Calculated properties

V₃Mo₅ [P4/mmm], Ti-for-vanadium substitution (Ti_V) (site 1 of 2), site fraction 1/12
functional: PET-MAD-S 1.6 (machine-learned potential)
energy of substitution: -0.05 eV

Hf₂TiPt₂Ni₂As₄ [Pm], Cu-for-Ni substitution (Cu_Ni) (9-fold site), site fraction 1/6
functional: r²SCAN
energy of substitution: 0.82 eV

zirconium triselenide [P2₁/m], Ru-for-Zr substitution (Ru_Zr), site fraction 1/8
functional: HSE06
remark: doubtful: it includes the strain energy of another functional's geometry
energy of substitution: 4.72 eV

Si₈C₇Ge [Pmm2], N-for-C substitution (N_C) (site 2 of 5), site fraction 1/14
functional: r²SCAN
energy of substitution: 0.05 eV

LaCuNiGe2 [Cmme], Si substituting for Ge (5-fold site), 1 in 12
functional: PBEsol
energy of substitution: -0.07 eV

La₃TiAlS₇ [P6₃], Cl-for-S substitution (Cl_S) (site 3 of 3), site fraction 1/14
functional: HSE06
remark: doubtful: the cells may be in different spin or electronic states, so their differences needn't come from the stated change
energy of substitution: 0.17 eV

lead sulfide [P2₁/m], Al-for-Pb substitution (Al_Pb) (6-fold site), site fraction 1/16
functional: SevenNet-0 (machine-learned potential)
energy of substitution: -1.15 eV

Bi₃Te₂S [P-3m1], Si-for-Bi substitution (Si_Bi) (next to 3 Bi), site fraction 1/18
functional: r2SCAN+D3(BJ)
remark: doubtful
energy of substitution: 1.22 eV

Cu₇Si [Fm-3m], As-for-Si substitution (As_Si), site fraction 1/4
functional: PBEsol
energy of substitution: 0.76 eV

Ti₄CrCN₄ [R3m], Hf-for-Ti substitution (Hf_Ti) (site 2 of 4), site fraction 1/16
functional: r²SCAN
energy of substitution: 0.37 eV

Ta5Si3 [Fmmm], Cd substituting for Ta (4-fold site), 1 in 20
functional: rev-vdW-DF2
remark: doubtful: it includes the strain energy of another functional's geometry
energy of substitution: 3.26 eV

K₂LiGaAs₂ [Cmce], Cd-for-Ga substitution (Cd_Ga), site fraction 1/4
functional: LDA
remark: doubtful: it includes the strain energy of another functional's geometry
energy of substitution: 0.87 eV